First-principles data

Q: What does DFT (r2SCAN) give for interstitial P (P_i) diffusion in orthorhombic titanium disilicide (space group Fddd, #70) (at rest P takes a site of Si and pushes that atom out, with a the shortest axis and c the longest, at the highest saddle for diffusion along [100], P next to 4 Si and 5 Ti, host Si displaced off the lattice sites)?
A: The minimum P-Si distance is 2.19 Å, the minimum P-Ti distance is 2.50 Å and the P–vacancy distance (vacancy on the nearest ideal Si site) is 0.29 Å.